* Nb2VCuAu (space group I4mm): PET-OMAD-S (machine-learned potential) highest zone-centre vibration of the computed cell 278.8 cm⁻¹, energy of mixing from Nb2VAu2 and Nb2VCu2 in the I4/mmm structure -22.51 meV/atom
* InSeI (space group C2/m): r2SCAN+D3(BJ) highest zone-centre vibration of the computed cell 223.6 cm⁻¹
* tantalum pentoxide (space group Pmmn, No. 59), +1% uniaxial strain along [001]: PBEsol highest zone-centre vibration of the computed cell 989.5 cm⁻¹, energy relative to the unstrained cell 1.384 meV/atom, uniaxial stress, positive in tension 3.101 GPa
* Al2Te5 (space group I4/m, No. 87): PBEsol highest zone-centre vibration of the computed cell 335.5 cm⁻¹
* VMgBr4 (space group P2/m, No. 10): PET-OMat-S+D3(BJ) (machine-learned potential) highest zone-centre vibration of the computed cell 282.0 cm⁻¹
* In2HgTe4 (space group P-42m, No. 111): PBEsol highest zone-centre vibration of the computed cell 173.6 cm⁻¹
* GaV (space group P2_1/m, No. 11): SevenNet-0 (machine-learned potential) (remark: doubtful: the cells may differ in a second way, such as a distortion that only some of them made, so their differences needn't come from the stated change) highest zone-centre vibration of the computed cell 236.5 cm⁻¹
* ordered Li0.5Na0.5Al0.5Ga0.5S2 (space group I-4, No. 82): HSE06 highest zone-centre vibration of the computed cell 445.0 cm⁻¹, energy of mixing from LiNaAl2S4 and LiNaGa2S4 in the I-4 structure 1.558 meV/atom
* Zn5Zr (space group P2/m, No. 10): PET-OMAD-S (machine-learned potential) highest zone-centre vibration of the computed cell 285.5 cm⁻¹
* ZnBa2P2 (space group Ibam, No. 72): PBEsol highest zone-centre vibration of the computed cell 271.6 cm⁻¹
* Rb2CsSbF6 (space group R3, No. 146): r²SCAN highest zone-centre vibration of the computed cell 462.5 cm⁻¹, energy of mixing from Rb3SbF6 and Cs3SbF6 in the R3 structure 2.308 meV/atom
* cubic zirconia: r²SCAN highest zone-centre vibration of the computed cell 691.0 cm⁻¹